First-principles data

Calculations on Zr substituting for Hf (ZrHf) (site 1 of 2) in hafnium titanium iridium silicide Hf₂TiIrSi₄ (Pm, #6) (12.5% Zr doping) with LDA yield an electronic density of states near the Fermi level (within about 0.4 eV) of 0.482 states/eV per atom.

With r2SCAN, we obtain for a neutral As-site vacancy (VAs) in Al₃P₂As (P3m1, #156) (supercell of 24 atoms) an average outward movement of the atoms coordinating the defect site of -0.179 angstrom and a largest displacement of a host atom of 0.269 angstrom.

Calculations on the (112̄0) facet of calcium copper aluminum antimonide CaCuAlSb₂ (P3m1, #156) (6.6 Å thick film) with MACE-MPA-0 (machine-learned potential) yield a surface energy γ of 0.47 J/m2.

Calculations on the (010) surface of PbSO3 (P21/m) (8.0 Å film) with HSE06@PBE yield an ionisation energy of 6.81 eV.

With PBE+D3(BJ), we obtain for a 2D slab of MoSSe (P3̄m1, #164) (5 monolayers) (remark: doubtful) an ionisation energy of 4.69 eV.

With LDA (VWN), we obtain for a sheet of ReWS4 (Pm) (1 layer) a calculated VBM–CBM gap of 0.00 eV.

With PBE, we obtain for chalcopyrite magnesium germanium arsenide a ΔEf of -0.27 eV per atom.

With r2SCAN, we obtain for a neutral S-site vacancy (VS) (site 3 of 3) in ordered MoSe₁.₂₅S₀.₇₅ (Cm, #8) (24-atom supercell, elemental reference states) (remark: doubtful: it includes the strain energy of another functional's geometry) a formation energy of 3.24 eV.